Computed values

MnPt$_4$Cu$_3$ [R$\bar{3}$m, No. 166] by r2SCAN → maximum local moment m$_{max}$ 4.07 μB, J$_s$ 0.00 T, magnitude of the spin polarisation P at the Fermi energy 0.00 %, lowest energy among non-FM spin configurations, referenced to FM -44 meV per magnetic atom
LiFe$_3$Ni$_{12}$ [Im$\bar{3}$m, No. 229] by r2SCAN → exothermicity of reaction with solid S 4.445 eV per S atom, relative mass increase Δm/m$_0$ for the first S uptake step 1.8 %
TiGeSb [P4/nmm, No. 129] by r²SCAN+DMFT at 600 K with a fixed double counting, paramagnetic → theoretical paramagnetic-phase band gap from dynamical mean-field theory 0.0 eV, DMFT mass renormalization 1.12, instantaneous on-site magnetic moment m$_{inst}$ (DMFT) 1.602 μB, long-time local moment from DMFT 0.06 μB
ZnNi$_2$O$_4$ [I4$_1$/a, No. 88] by PBEsol → crystal density 6.04 g/cm3, ΔE vs. competing phases -1 meV atom⁻¹, N(E$_F$) 0.41 per eV per atom
LiLa$_4$NiO$_8$ [Cmmm, No. 65] by HSE06 → theoretical minimum vertical gap between the valence and conduction bands 3.73 eV, crystal density 6.92 g/cm3, ΔE vs. competing phases -19 meV atom⁻¹
GdGaO3 [Pnma] by r2SCAN → E$_f$ -2.94 eV/atom
HfAu$_3$ [Pmmn, No. 59] by derived from ABINIT (r²SCAN) and from the RPA on formation and cohesion (on r²SCAN's orbitals) → absolute difference between the RPA and DFT formation energies 0.058 eV/atom
V3BO6 [Pnma] by r²SCAN+U+rVV10 (remark: the magnetic order is undecided) → maximum local moment m$_{max}$ 1.50 μB, J$_s$ 0.73 T, lowest energy among non-FM spin configurations, referenced to FM 1 meV per magnetic atom
FeCo$_6$Ga$_5$ [Cmmm, No. 65] by r2SCAN → maximum local moment m$_{max}$ 3.06 μB, J$_s$ 0.00 T, magnitude of the spin polarisation P at the Fermi energy 0.00 %, lowest energy among non-FM spin configurations, referenced to FM -15 meV per magnetic atom
Pb$_7$GeTe$_8$ [Fm$\bar{3}$m, No. 225] by r²SCAN+rVV10 → V/N 33.2 Å^3/atom
Sr2CaMoO6 [P21/c] by HSE06 under pressure (with r²SCAN's cells and pressures) → derivative of the minimum direct HSE06 bandgap with respect to ln V -1.79 eV
orthorhombic PtSi, (011) slab by r2SCAN → work function 4.97 eV; vs observed: PtSi (Pnma): work function 4.97 eV
SeO$_2$ [P4$_2$/mbc, No. 135] by diffusion Monte Carlo on cohesion (with LDA's fixed nodes) → DMC cohesive energy 3.32 eV/atom
Ag$_2$SiO$_3$ [P2$_1$2$_1$2$_1$, No. 19] by r²SCAN+rVV10 → bulk modulus B$_0$ 102 GPa
Ca$_6$N$_3$H$_2$Br [P$\bar{3}$m1, No. 164] by the RPA on formation and cohesion (on r²SCAN's orbitals) → RPA energy of formation ΔE$_f$ -1.08 eV/atom, cohesive energy in the random-phase approximation 3.53 eV/atom
monoclinic SF$_6$, (100) slab by r²SCAN+rVV10 → surface energy 0.12 J/m2
Sr6BiAl(BO3)6 [R-3] by HSE06 → theoretical minimum vertical gap between the valence and conduction bands 5.59 eV
Ba$_2$LuNbO$_6$ [Fm$\bar{3}$m, No. 225] by TASK → theoretical energy difference ΔE$_g$ between the smallest direct and fundamental band gaps in TASK 0.00 eV
ScFe$_8$In$_4$ [I4/mmm, No. 139] by r2SCAN → crystal density 7.68 g/cm3, ΔE vs. competing phases 167 meV atom⁻¹, cohesive energy 3.88 eV/atom, N(E$_F$) 0.51 per eV per atom
Fe$_3$Ir [P$\bar{6}$m2, No. 187], (20$\bar{2}$3) slab by r2SCAN → surface energy 2.10 J/m2
Ni6O7 [P-1] by r2SCAN → bulk modulus B$_0$ 182 GPa
Ru2TiGe [Fm-3m] by r2SCAN → magnetic moment per atom 0.00 μ_B/atom
Ga$_2$AlTe$_3$ [C2/m, No. 12] by AMSET (on r²SCAN's bands) → electron drift mobility in the PV cell 168.3 cm²/Vs, hole mobility (μ$_h$) of the cell's absorber 33.7 cm²/Vs
AlSI [Pca2$_1$, No. 29] by derived from diffusion Monte Carlo on cohesion (with LDA's fixed nodes) and from the RPA on formation and cohesion (on r²SCAN's orbitals) → cohesive energy missed by the RPA 0.19 eV/atom